First-principles data

| formula | space group | theory | result |
|---|---|---|---|
| Cs2MnS2 | Ibam | PBE | theoretical band gap 1.54 eV |
| ZrVO4 | P-4m2 | vdW-DF-cx | largest local magnetic moment (spin contribution) 1.050 μB |